Computed values

crystal; system; method; dNN(Bi–Se) at q = +1 [Å]; off-centre displacement of the Bi atom at charge +1 [Å]; dNN(Bi–Sb) at q = -1 [Å]; off-centre displacement of the Bi atom at charge -1 [Å]
antimonselite (Sb2Se3); Bi_Se center, on the 4c site with 3 Sb neighbours at a mean 2.87 Å; r²SCAN+rVV10; 2.78; 0.73; 2.93; 0.23